crystal, symmetry, system, theory, remark, ²⁹Si HFC Axx (principal value of smallest magnitude) [MHz], ²⁹Si principal hyperfine coupling constant (intermediate in magnitude) [MHz], ²⁹Si principal hyperfine coupling constant of largest magnitude [MHz]
diamond cubic Si, Fd-3m, "Pt on Si's site, charge -1, spin 1/2, about C1 symmetry, nucleus: Si with 4 Si at 2.35 to 2.36 Å, 3.73 Å from the atom with the most spin", HSE, not the lowest state that a search found; the ground state is unsure; the isotropic part lacks core polarization, -28.6, -29.8, -40.0